We ran DD-PBE0 on HSE06 geometries on a Si_{Zr}-Sr_{Zr} pair in monoclinic zirconium oxide (space group #14) (charge -1, spin 1/2, about C1 symmetry, nucleus: Zr with 7 O at 2.07 to 2.28 Å, 2.17 Å from the atom with the most spin) (remark: this charge is never the stable one; the sign means little, as η is near 1) and found that its quadrupole coupling eQVzz/h of ⁹¹Zr is 11.8 MHz.